DFT results

NH3-covered Al-terminated NiAl(100), surface cell area 1.0 nm²
functional: harmonic free energies on rev-vdW-DF2
remark: not checked against measurements; rough, and ignores reactions
θeq(200 °C, 10 Pa NH3): 3.0 per nm²
θeq(300 °C, 10 Pa NH3): 0.0 per nm²
θeq(400 °C, 10 Pa NH3): 0.0 per nm²